At the r2SCAN+rVV10 level, one Ne atom in La₂Si₂O₇ glass (at one cell's lowest site, centred 2.55 Å from the nearest atom of the undisturbed glass, closest contact Ne to O 2.59 Å, at rest) (remark: a learned potential made the glass) shows a QTAIM charge of Ne of -0.04 e, a maximum displacement d_max of any glass atom of 0.10 angstrom and a glass deformation energy E_def of 0.03 eV.